Calculations on a SnS2-supported PtSSe layer (Se-Pt-S upward) in AbC BaC registry (sites lettered from the bottom, anions in capitals, strained to a common lattice) with LDA (remark: not checked against measurements) yield a computed VBM–CBM gap of 0.2 eV.

With HSE, we obtain for La+Mo co-substituted HfO2 with the tetragonal P42/nmc structure (cation-site fractions: 12.5% La, 6.25% Mo) (stress-free, one quasi-random Hf26La4Mo2O64 cell) (remark: not checked against measurements; the tetragonal cell is distorted, and is tetragonal only on average) a computed VBM–CBM gap (counting any defect levels) of 3.9 eV.

Calculations on wurtzite AlN doped with Y (16.7% of all cation sites), with the dopants restricted to alternating c-planes (stress-free, Al40Y8N48 cell, uniform polarization reversal through the layered hexagonal structure) with HSE06 on r2SCAN+rVV10 geometries yield a computed VBM–CBM gap (at the transition state) of 3.2 eV.

With HSE06 on r2SCAN+rVV10 geometries, we obtain for wurtzite AlN with P on 8.33% of the anion sites (stress-free, Al48P4N44 cell, uniform polarization reversal through the layered hexagonal structure) a computed VBM–CBM gap (at the transition state) of 3.9 eV.

With HSE06 on r2SCAN+rVV10 geometries, we obtain for monoclinic (P21/c) ZrO2 with Y on 9.38% of the cation sites and V on 9.38% of the cation sites (stress-free, one quasi-random Zr26Y3V3O64 cell) (remark: not checked against measurements) a computed VBM–CBM gap (counting any defect levels) of 3.5 eV.

With HSE06 on r2SCAN+rVV10 geometries, we obtain for the polar Pca2₁ phase of HfO2 with 3.12 cat.% Be and compensating vacancies on 1.56% of O sites ((001) film at -2% biaxial strain, one quasi-random Hf31BeO63 cell, uniform polarization reversal with oxygen crossing the cation planes, through Pbcm) a computed VBM–CBM gap (at the transition state) of 5.0 eV.

Calculations on sphalerite-structure GaN:(Be,Zr) with 4.17 at.% Be and 4.17 at.% Zr relative to all cations (stress-free, one quasi-random Ga44Be2Zr2N48 cell) with HSE06 on r2SCAN+rVV10 geometries (remark: this method missed its lab check) yield a computed VBM–CBM gap (counting any defect levels) of 3.1 eV.

With GGA-PBEsol, we obtain for α-In2Se3-type AlInSeTe2 monolayer, atomic planes Te/Al/Se/In/Te from bottom to top (the polar form is the one with its fourfold metal below, in the reversed form with its fourfold metal above, on the polar form's lattice) (remark: not checked against measurements) a computed VBM–CBM gap of 1.2 eV.